First-principles data

| compound | space group | system | functional | remark | surface energy [J m-2] | experimental value |
|---|---|---|---|---|---|---|
| PdSe2 | Pa-3 | (001) surface, 6.2 Å film | GGA-PBEsol | - | 0.33 | - |
| (100)-oriented orthorhombic FeCoB2 surface | Pmn21 | d_slab = 6.0 Å | GGA-PBE | - | 3.02 | - |
| (11-20)-oriented rhombohedral PbSnSe2 surface | R-3m | d_slab = 6.5 Å | GGA-PBE | - | 0.46 | - |
| (110)-oriented tetragonal MnCoAl2 surface | P4/mmm | d_slab = 5.9 Å | SevenNet-l3i5 (machine-learned potential) | - | 1.65 | - |
| ZrMoN2 | P-6m2 | (11-20) surface, 6.0 Å film | PET-MAD-S 1.6 (machine-learned potential) | - | 1.84 | - |
| Ga2AsCl | Pmn21 | (010) surface, 8.4 Å film | PET-OMat-S (machine-learned potential) | doubtful: the cell's symmetry or starting geometry may have kept it from a lower structure | 0.34 | - |
| Nb2CN | Pmmn | (010) surface, 4.4 Å film | GGA-PBEsol | - | 1.61 | - |
| (10-10)-oriented 1T-nickel ditelluride surface | P-3m1 | d_slab = 6.7 Å | GGA-PBE | - | 0.36 | - |
| (110)-oriented thortveitite-type magnesium pyroarsenate surface | - | d_slab = 10.2 Å | GGA-PBE | doubtful: it includes the strain energy of another functional's geometry | 0.39 | - |
| (100)-oriented FeB-type titanium monosilicide surface | Pnma | d_slab = 6.5 Å | GGA-PBE | - | 2.28 | - |
| tetragonal HfSiTe (hafnium silicon telluride) | P4/nmm | (100) slab, d_slab = 5.5 Å | WC | doubtful: it includes the strain energy of another functional's geometry | 1.57 | - |
| (111)-oriented cubic IrSn2 surface | Fm-3m | d_slab = 11.0 Å | MACE-MPA-0 (machine-learned potential) | - | 0.72 | - |
| (010)-oriented monoclinic ordered NiGe0.5Si0.5 surface | P21/m | d_slab = 6.8 Å | PET-OMat-S (machine-learned potential) | - | 1.50 | - |
| orthorhombic LaLuO3 (lanthanum lutetium oxide) | Pnma | (001) slab, d_slab = 5.8 Å | PBE+D3(BJ) | doubtful: it includes the strain energy of another functional's geometry | 1.52 | - |
| (11-20)-oriented rhombohedral AlBSb2 surface | R3m | d_slab = 6.0 Å | r²SCAN | - | 0.48 | - |
| (11-20)-oriented hexagonal zinc(II) selenide surface | - | d_slab = 6.1 Å | GGA-PBE | - | 0.29 | ZnSe (F-43m): surface energy = 0.6 J/m² ((110) face, fracture energy, fracture experiments) |